With CHGNet 0.3.0+D3(BJ) (machine-learned potential), we obtain for Mg3Mn3Se4Te2 (space group P3m1) (+1% biaxial strain in the (0001) plane) (remark: not the ground state) a lowest optical phonon at the zone centre (negative if imaginary) of 11.30 cm⁻¹.
Calculations on YAgO2 (space group C2/m) with r²SCAN yield a lowest optical phonon at the zone centre (negative if imaginary) of 88.86 cm⁻¹, a mean electronic relative permittivity of 4.600 and a long-wavelength refractive index (mean over directions) of 2.145.
With r²SCAN, we obtain for PbSnZn2Mg2O8 (space group C2/m, no. 12) (cell parameters taken from Mg2Zn2SnGeO8) a lowest optical phonon at the zone centre (negative if imaginary) of 77.70 cm⁻¹.
Calculations on Zn3Se2Te (space group Imm2, no. 44) with SevenNet-0 (machine-learned potential) yield a lowest optical phonon at the zone centre (negative if imaginary) of 55.34 cm⁻¹.
With PET-OMAD-S (machine-learned potential), we obtain for Ge3C (space group C2/m) a lowest optical phonon at the zone centre (negative if imaginary) of 70.68 cm⁻¹.
With PBEsol, we obtain for Na3H2At (space group I4/mmm) (-2% biaxial strain in the (001) plane) a lowest optical phonon at the zone centre (negative if imaginary) of 59.55 cm⁻¹, a mean electronic relative permittivity of 3.872, a long-wavelength refractive index (mean over directions) of 1.968 and a birefringence (extraordinary less ordinary index) of 0.020.
With MACE-MPA-0 (machine-learned potential), we obtain for BiLi4K2Sb (space group Pmm2, no. 25) (-2.25% uniaxial deformation along [001]) a lowest optical phonon at the zone centre (negative if imaginary) of 58.91 cm⁻¹.
Calculations on RuTa5 (space group C2/m, no. 12) (+1.5% uniaxial deformation along [010]) with r²SCAN yield a lowest optical phonon at the zone centre (negative if imaginary) of 119.5 cm⁻¹.